Calculated properties

formula	space group	theory	B_0 [GPa]	measured
LaNi2Cu2	I4/mmm	r2SCAN	107	-
MnNi7	Fm-3m	r2SCAN	204	-
4H-NbSe2	P-6m2	r2SCAN+rVV10	45	NbSe2 (P63/mmc): bulk modulus = 41 GPa
Ni3PtSi2	P4mm	r2SCAN	217	-
Hf2Ti3Rh	R-3m	r2SCAN	137	-
BaZnMnTe3	Cmcm	r2SCAN+rVV10	37	-
Ba3Sr2Sb3	P63/mcm	r2SCAN+rVV10	30	-
La5GeS4	I4/m	r2SCAN+rVV10	80	-
CoNi8Cu2	C2/m	r2SCAN	207	-
Ta2VRh	Ama2	r2SCAN	234	-
Ni2NbAl	Fm-3m	r2SCAN	199	-
BaAg6Al4	P-6m2	r2SCAN	76	-